O-deficient site (V_O) with added F close to the a-Al2O3/a-SiO2 interface, 0.6 Å into the amorphous Al2O3 from interface 1 | TASK (remark: one site in one model; includes a wider rearrangement of the stack; an unsure charge correction; the same calculation in HSE06 missed its lab check) | thermodynamic charge-state transition energy (+1/-1) measured from the valence band top of amorphous Al2O3: 4.21 eV